Computed values

crystal  symmetry  functional  result
Ba₆AgTe₂I₃  C2/m  r2SCAN+rVV10  average Bader charge of Ag -1.85 e; average Bader charge of Ba 1.27 e; average Bader charge of Te -1.50 e; average Bader charge of I -0.92 e
Sr2La2MgMnO8  P4/mmm  r2SCAN+U  average Bader charge of Sr 1.58 e; average Bader charge of La 2.10 e; average Bader charge of Mg 1.73 e; average Bader charge of Mn 1.98 e; average Bader charge of O -1.38 e
YAuS₂  R3̄m  r2SCAN+rVV10  average Bader charge of Y 2.05 e; average Bader charge of Au 0.17 e; average Bader charge of S -1.11 e
ScAg₃  Pm3̄n  r2SCAN  average Bader charge of Sc 1.59 e; average Bader charge of Ag -0.53 e
Sr₃Pt₂Ga₄  C2/m  r2SCAN  average Bader charge of Sr 1.37 e; average Bader charge of Pt -1.52 e; average Bader charge of Ga -0.27 e
Hf  P6/mmm  r2SCAN  average Bader charge of Hf 0.00 e
Cs5RbH6  C2/m  r2SCAN+rVV10  average Bader charge of Cs 0.76 e; average Bader charge of Rb 0.78 e; average Bader charge of H -0.76 e
CsAuNpTe₃  Cmcm  r2SCAN+rVV10  average Bader charge of Cs 0.77 e; average Bader charge of Au -0.39 e; average Bader charge of Np 1.70 e; average Bader charge of Te -0.69 e
IrPt₂Sb₆  P3̄1m  r2SCAN  average Bader charge of Ir -0.78 e; average Bader charge of Pt -0.95 e; average Bader charge of Sb 0.45 e
NaCa₂ReN₄  Pmn2₁  r2SCAN  average Bader charge of Na 0.85 e; average Bader charge of Ca 1.51 e; average Bader charge of Re 2.27 e; average Bader charge of N -1.54 e
In5GaBi2  Pbam  r2SCAN+rVV10  average Bader charge of In 0.08 e; average Bader charge of Ga -0.06 e; average Bader charge of Bi -0.17 e
Mg2Au8In  Immm  r2SCAN  average Bader charge of Mg 1.65 e; average Bader charge of Au -0.53 e; average Bader charge of In 0.93 e